r²SCAN predicts that rhombohedral Cd3InCr8S16 (R3m) has a 4d-projected local density of states at the Fermi level per eV per cadmium atom of 0.003, a 5s-projected local density of states at the Fermi level per eV per indium atom of 0.30, a 5p-projected local density of states at the Fermi level per eV per indium atom of 0.19, a 3d-projected local density of states at the Fermi level per eV per chromium atom of 0.51 and a 3p-projected local density of states at the Fermi level per eV per sulfur atom of 0.097.
r²SCAN gives monoclinic CaLaPdGe2 (C2/m) a 3d-projected local density of states at the Fermi level per eV per calcium atom of 0.26, a 5d-projected local density of states at the Fermi level per eV per lanthanum atom of 0.62, a 4f-projected local density of states at the Fermi level per eV per lanthanum atom of 0.053, a 4d-projected local density of states at the Fermi level per eV per palladium atom of 0.22, a 4s-projected local density of states at the Fermi level per eV per germanium atom of 0.011 and a 4p-projected local density of states at the Fermi level per eV per germanium atom of 0.36.
r²SCAN predicts that tetragonal Y5Co2Bi (I4/mcm) has a 4d-projected local density of states at the Fermi level per eV per yttrium atom of 0.50, a 3d-projected local density of states at the Fermi level per eV per cobalt atom of 0.42, a 6s-projected local density of states at the Fermi level per eV per bismuth atom of 0.009 and a 6p-projected local density of states at the Fermi level per eV per bismuth atom of 0.14.
r²SCAN predicts that tetragonal PtIn5 (I4/mcm) has a 5d-projected local density of states at the Fermi level per eV per platinum atom of 0.12, a 5s-projected local density of states at the Fermi level per eV per indium atom of 0.058 and a 5p-projected local density of states at the Fermi level per eV per indium atom of 0.13.
r²SCAN gives rhombohedral Mg12IrIn6 (R-3) a 5d-projected local density of states at the Fermi level per eV per iridium atom of 0.44, a 5s-projected local density of states at the Fermi level per eV per indium atom of 0.087 and a 5p-projected local density of states at the Fermi level per eV per indium atom of 0.35.
r²SCAN gives ScCu9Sn2 (R-3m) a 3d-projected local density of states at the Fermi level per eV per scandium atom of 1.44, a 3d-projected local density of states at the Fermi level per eV per copper atom of 0.14, a 5s-projected local density of states at the Fermi level per eV per tin atom of 0.089 and a 5p-projected local density of states at the Fermi level per eV per tin atom of 0.43.
r²SCAN gives rhombohedral HfTi2C (R-3m) a 5d-projected local density of states at the Fermi level per eV per hafnium atom of 0.97, a 3d-projected local density of states at the Fermi level per eV per titanium atom of 0.75 and a 2p-projected local density of states at the Fermi level per eV per carbon atom of 0.080.
r²SCAN predicts that Cu3Ag4 (I4mm) has a 3d-projected local density of states at the Fermi level per eV per copper atom of 0.087 and a 4d-projected local density of states at the Fermi level per eV per silver atom of 0.044.
r²SCAN gives tetragonal CoNi2Pt (I4/mmm) a 3d-projected local density of states at the Fermi level per eV per cobalt atom of 1.12, a 3d-projected local density of states at the Fermi level per eV per nickel atom of 1.01 and a 5d-projected local density of states at the Fermi level per eV per platinum atom of 0.68.
r²SCAN predicts that tetragonal YNi9Cu2 (P4/mbm) has a 4d-projected local density of states at the Fermi level per eV per yttrium atom of 0.30, a 3d-projected local density of states at the Fermi level per eV per nickel atom of 0.59 and a 3d-projected local density of states at the Fermi level per eV per copper atom of 0.095.
r²SCAN gives orthorhombic La3ZnSn2 (Pnma) a 5d-projected local density of states at the Fermi level per eV per lanthanum atom of 0.56, a 4f-projected local density of states at the Fermi level per eV per lanthanum atom of 0.047, a 3d-projected local density of states at the Fermi level per eV per zinc atom of 0.006, a 5s-projected local density of states at the Fermi level per eV per tin atom of 0.007 and a 5p-projected local density of states at the Fermi level per eV per tin atom of 0.11.